Simulation summary

Ag₃NaS₂ (Fd3̄m, no. 227), nickel dopant on a silver site, 1 out of 12
functional: r²SCANh
computed largest energy gap near the Fermi level: 1.760 eV
computed energy gap between occupied and unoccupied states: 1.760 eV
net spin magnetic moment per cell: 1 μB
max. atomic spin moment ms: 0.963 μB

ordered InP₀.₅As₀.₃₇₅Sb₀.₁₂₅ (P3m1, no. 156), selenium dopant on an arsenic site (site 3 of 3), 1 out of 9
functional: LDA
remark: doubtful: it includes the strain energy of another functional's geometry
substitutional energy: 0.1 eV

Bi₂Se₃O₁₀ (C2/c, no. 15)
functional: r²SCAN+rVV10
computed largest energy gap near the Fermi level: 4.019 eV
computed energy gap between occupied and unoccupied states: 4.019 eV

Zn₂Au₂Mg₃ (Cmmm, no. 65)
functional: r²SCAN+SOC
remark: doubtful: it includes the strain energy of another functional's geometry
formation energy: -0.4 eV per atom